DFT results

| Compound | Space group | Theory | Modulus of the antimony nuclear quadrupole coupling e²Qq/h [MHz] | Highest nuclear quadrupole resonance frequency of antimony [MHz] |
|---|---|---|---|---|
| Na4Sc3SbSe8 | R-3m | r2SCAN | 28.4 | 8.51 |